Simulation summary

Li2FeIn(P2O7)2 in P1 by r2SCAN+U => average atomic basin volume of lithium from Bader analysis 3.5 Å^3, average atomic basin volume of iron from Bader analysis 7.5 Å^3, average atomic basin volume of indium from Bader analysis 11.4 Å^3, average atomic basin volume of phosphorus from Bader analysis 2.8 Å^3, average atomic basin volume of oxygen from Bader analysis 16.2 Å^3
Na2MgCl4 (sodium magnesium chloride) in Pbam, No. 55 by r2SCAN => average atomic basin volume of sodium from Bader analysis 9.5 Å^3, average atomic basin volume of magnesium from Bader analysis 5.6 Å^3, average atomic basin volume of chlorine from Bader analysis 32.2 Å^3
LaScAs (lanthanum scandium arsenide) in P4/nmm, No. 129 by r2SCAN+rVV10 => average atomic basin volume of lanthanum from Bader analysis 27.0 Å^3, average atomic basin volume of scandium from Bader analysis 14.4 Å^3, average atomic basin volume of arsenic from Bader analysis 32.9 Å^3
Pd3Bi intermetallic in I4/mmm, No. 139 by r2SCAN => average atomic basin volume of palladium from Bader analysis 16.7 Å^3, average atomic basin volume of bismuth from Bader analysis 19.1 Å^3
Pd9Sb2Te in P4/mmm, No. 123 by r2SCAN => average atomic basin volume of palladium from Bader analysis 16.0 Å^3, average atomic basin volume of antimony from Bader analysis 17.0 Å^3, average atomic basin volume of tellurium from Bader analysis 20.4 Å^3
RbBrCl in I4/mmm by r2SCAN+rVV10 => average atomic basin volume of rubidium from Bader analysis 28.0 Å^3, average atomic basin volume of bromine from Bader analysis 39.0 Å^3, average atomic basin volume of chlorine from Bader analysis 33.9 Å^3
BaRhIn2 intermetallic in Cmcm, No. 63 by r2SCAN => average atomic basin volume of barium from Bader analysis 27.6 Å^3, average atomic basin volume of rhodium from Bader analysis 24.4 Å^3, average atomic basin volume of indium from Bader analysis 26.4 Å^3
Mg2Pt2In in C2/c by r2SCAN => average atomic basin volume of magnesium from Bader analysis 6.2 Å^3, average atomic basin volume of platinum from Bader analysis 29.4 Å^3, average atomic basin volume of indium from Bader analysis 21.5 Å^3
HfTaCo2 intermetallic in Cmcm, No. 63 by r2SCAN => average atomic basin volume of hafnium from Bader analysis 13.4 Å^3, average atomic basin volume of tantalum from Bader analysis 15.8 Å^3, average atomic basin volume of cobalt from Bader analysis 15.7 Å^3
C12H28O4P2PtS4 in P-1, No. 2 by r2SCAN+rVV10 => average atomic basin volume of platinum from Bader analysis 23.2 Å^3, average atomic basin volume of hydrogen from Bader analysis 7.0 Å^3, average atomic basin volume of carbon from Bader analysis 9.0 Å^3, average atomic basin volume of phosphorus from Bader analysis 6.5 Å^3, average atomic basin volume of oxygen from Bader analysis 14.9 Å^3, average atomic basin volume of sulfur from Bader analysis 29.4 Å^3
CaHgBr2 in R-3m by r2SCAN+rVV10 => average atomic basin volume of calcium from Bader analysis 13.5 Å^3, average atomic basin volume of mercury from Bader analysis 45.6 Å^3, average atomic basin volume of bromine from Bader analysis 39.0 Å^3
Sr3GaAs3 in Cmce by r2SCAN+rVV10 => average atomic basin volume of strontium from Bader analysis 20.6 Å^3, average atomic basin volume of gallium from Bader analysis 15.4 Å^3, average atomic basin volume of arsenic from Bader analysis 40.5 Å^3
Cr3C2 (chromium carbide) in R-3c, No. 167 by r2SCAN => average atomic basin volume of chromium from Bader analysis 9.5 Å^3, average atomic basin volume of carbon from Bader analysis 10.2 Å^3
Ti3TaMn intermetallic in C2/m, No. 12 by r2SCAN => average atomic basin volume of titanium from Bader analysis 13.0 Å^3, average atomic basin volume of tantalum from Bader analysis 22.7 Å^3, average atomic basin volume of manganese from Bader analysis 17.0 Å^3
Li4FeAlO6 (lithium iron aluminum oxide) in C2, No. 5 by r2SCAN+U => average atomic basin volume of lithium from Bader analysis 2.8 Å^3, average atomic basin volume of iron from Bader analysis 6.2 Å^3, average atomic basin volume of aluminum from Bader analysis 3.1 Å^3, average atomic basin volume of oxygen from Bader analysis 12.8 Å^3
Ti2VS4 (titanium vanadium sulfide) in C2/m, No. 12 by r2SCAN => average atomic basin volume of titanium from Bader analysis 9.3 Å^3, average atomic basin volume of vanadium from Bader analysis 10.2 Å^3, average atomic basin volume of sulfur from Bader analysis 22.6 Å^3